First-principles data

We ran PET-OMAD-S (machine-learned potential) on NbSiP in P4/nmm, #129 (+3% shear strain between [001] and [110]) and found that its minimum optical phonon frequency ω_min at the Γ point (imaginary modes negative) is 139.5 cm^-1.
When NiCo2Ru2 in P2/m, #10 (-3% biaxial strain in the (001) plane) is calculated with r2SCAN meta-GGA, the minimum optical phonon frequency ω_min at the Γ point (imaginary modes negative) is 82.42 cm^-1.
We ran DFT-LDA on PCl2Br in P1, #1 and found that its minimum optical phonon frequency ω_min at the Γ point (imaginary modes negative) is 65.22 cm^-1, its mean clamped-ion dielectric constant is 4.586 and its mean long-wavelength refractive index is 2.141.
We ran r2SCAN meta-GGA on Ga4In3As7 in R3m, #160 and found that its minimum optical phonon frequency ω_min at the Γ point (imaginary modes negative) is 29.83 cm^-1, its mean phonon thermal conductivity κ_ph at a temperature of 300 K is 16.07 W/m-K, its lattice contribution to the thermal conductivity normal to the c axis at 300 K is 17.95 W/m-K, its κ_L,c(300 K) is 12.31 W/m-K and its isotropic average of the lattice thermal conductivity tensor at 300 K in the absence of isotopic disorder is 16.21 W/m-K.
We ran HSE06 hybrid DFT on SnCuLuS3 in P2_1/m, #11 and found that its minimum optical phonon frequency ω_min at the Γ point (imaginary modes negative) is 43.83 cm^-1.
We ran GGA-PBEsol on ScLuB2O6 in R-3, #148 (-0.5% uniaxial strain along [0001]) and found that its minimum optical phonon frequency ω_min at the Γ point (imaginary modes negative) is 124.1 cm^-1.
We ran GGA-PBEsol on KLiGeF6 in P312 and found that its minimum optical phonon frequency ω_min at the Γ point (imaginary modes negative) is 87.56 cm^-1, its mean clamped-ion dielectric constant is 1.923, its mean long-wavelength refractive index is 1.387 and its double refraction (n_e − n_o) is -0.016.
When Au4Se4Br3F in P1, #1 is calculated with GGA-PBEsol, the minimum optical phonon frequency ω_min at the Γ point (imaginary modes negative) is 18.32 cm^-1.
When NbNaS3 in R-3, #148 is calculated with AM05, the minimum optical phonon frequency ω_min at the Γ point (imaginary modes negative) is 56.88 cm^-1.
We ran PET-OMAD-S+D3(BJ) (machine-learned potential) on ZrSe5 in Cmcm, #63 (-2.4% uniaxial strain along [001]) and found that its minimum optical phonon frequency ω_min at the Γ point (imaginary modes negative) is 30.79 cm^-1.
We ran GGA-PBEsol on cristobalite-type AlPO4 in I-4, #82 (+0.75% uniaxial strain along [100]) and found that its minimum optical phonon frequency ω_min at the Γ point (imaginary modes negative) is 106.9 cm^-1.
When Sn2ZrS5Se in P3m1, #156 (-0.8% biaxial strain in the (0001) plane) is calculated with rVV10, the minimum optical phonon frequency ω_min at the Γ point (imaginary modes negative) is 21.38 cm^-1.
We ran GGA-PBEsol on ScGd3O in Pm-3m, #221 (-2.4% biaxial strain in the (001) plane) (remark: not the ground state) and found that its minimum optical phonon frequency ω_min at the Γ point (imaginary modes negative) is 97.12 cm^-1.
We ran PET-MAD-S 1.6 (machine-learned potential) on Sc2AgZn in P4/mmm and found that its minimum optical phonon frequency ω_min at the Γ point (imaginary modes negative) is 103.6 cm^-1.
When Pb2SnI6 in R-3m is calculated with DFT-LDA, the minimum optical phonon frequency ω_min at the Γ point (imaginary modes negative) is 14.89 cm^-1.
We ran HSE06 hybrid DFT on SrPd2In in P63/mmc (+1% uniaxial strain along [11-20], other dimensions held) and found that its minimum optical phonon frequency ω_min at the Γ point (imaginary modes negative) is 34.83 cm^-1.
We ran HSE06 hybrid DFT on PdSi2 in Fm-3m (on the lattice of NiSi2) and found that its minimum optical phonon frequency ω_min at the Γ point (imaginary modes negative) is 368.0 cm^-1.
We ran r2SCAN meta-GGA on Co4IrTa in F-43m, #216 and found that its minimum optical phonon frequency ω_min at the Γ point (imaginary modes negative) is 116.6 cm^-1.
When Ga2AlSbTe3 in Cm is calculated with r2SCAN meta-GGA, the minimum optical phonon frequency ω_min at the Γ point (imaginary modes negative) is 32.18 cm^-1.
When In2Cu4TiMg in P4/mmm, #123 is calculated with HSE06 hybrid DFT, the minimum optical phonon frequency ω_min at the Γ point (imaginary modes negative) is 55.74 cm^-1.
When AlFeMnW in F-43m, #216 is calculated with r2SCAN meta-GGA, the minimum optical phonon frequency ω_min at the Γ point (imaginary modes negative) is 192.8 cm^-1.
We ran PET-OMat-S (machine-learned potential) on Al2Ni3Y in Cmmm, #65 and found that its minimum optical phonon frequency ω_min at the Γ point (imaginary modes negative) is 102.2 cm^-1.
We ran r2SCAN meta-GGA on Ta4Au in I4/m (+1% biaxial strain in the (110) plane) and found that its minimum optical phonon frequency ω_min at the Γ point (imaginary modes negative) is 96.82 cm^-1.
When Sn2YMg in I4/mmm, #139 is calculated with HSE06 hybrid DFT, the minimum optical phonon frequency ω_min at the Γ point (imaginary modes negative) is 87.27 cm^-1.
We ran optB88-vdW on B19 VPt in Pmma (+1.6% uniaxial strain along [010]) and found that its minimum optical phonon frequency ω_min at the Γ point (imaginary modes negative) is 72.55 cm^-1.
When wurtzite MgSe in P63mc (-1.5% biaxial strain in the (10-10) plane) is calculated with PBEsol+D3(BJ)+SOC, the minimum optical phonon frequency ω_min at the Γ point (imaginary modes negative) is 49.24 cm^-1.
When Nb2P3 in P-6m2, #187 is calculated with GGA-PBEsol, the minimum optical phonon frequency ω_min at the Γ point (imaginary modes negative) is 137.1 cm^-1, the phonon-limited in-plane resistivity ρ_ab at 300 K is 49.66 μΩ-cm, the c-axis electron-phonon resistivity at 300 K is 48.59 μΩ-cm, the e-ph coupling constant is 0.403 and the electron mean free path at 300 K is 4.715 nm.
We ran PET-MAD-S 1.6 (machine-learned potential) on KHCl2 in R-3m, #166 and found that its minimum optical phonon frequency ω_min at the Γ point (imaginary modes negative) is 89.98 cm^-1.
We ran GGA-PBEsol on D1a Ni4W (+2% uniaxial strain along [100]) and found that its minimum optical phonon frequency ω_min at the Γ point (imaginary modes negative) is 178.6 cm^-1.
When β-Mo2HfO8 (+2% biaxial strain in the (001) plane, other dimensions held) is calculated with r2SCAN meta-GGA, the minimum optical phonon frequency ω_min at the Γ point (imaginary modes negative) is 69.05 cm^-1.
We ran rVV10 on MoHfS2Te2 in P-3m1, #164 and found that its minimum optical phonon frequency ω_min at the Γ point (imaginary modes negative) is 30.35 cm^-1.
We ran DFT-LDA on ZnCdPt2 in Pmmm, #47 and found that its minimum optical phonon frequency ω_min at the Γ point (imaginary modes negative) is 84.34 cm^-1.